Calculated properties

trigonal ordered BaI1.5Br0.5 in P-3m1
functional: GGA-PBEsol
calculated bandgap: 2.24 eV

corundum-type Ga2O3
functional: WC
calculated bandgap: 2.71 eV
lab value: band gap = 5.1 eV (α, corundum)

rhombohedral Y3P2 in R-3m
functional: HSE
calculated bandgap: 0.00 eV

Cu2AuTe6 in P-31m, on the lattice of Pd2AuTe6
functional: GGA-PBEsol
calculated bandgap: 0.00 eV

orthorhombic CFN in Imm2, under an applied pressure of 1 GPa
functional: B1WC
calculated bandgap: 7.40 eV

monoclinic ordered Na2Al0.5Ga0.5F5 in C2/m, under +3.6% shear between [100] and [010]
functional: HSE
calculated bandgap: 8.15 eV

trigonal BaGe4O9 in P321, (11-20) biaxial strain, ε = +0.8%
functional: SG4
calculated bandgap: 3.31 eV

tetragonal Sr4PBiS in I4mm
functional: PBEsol+D3(BJ)
calculated bandgap: 0.41 eV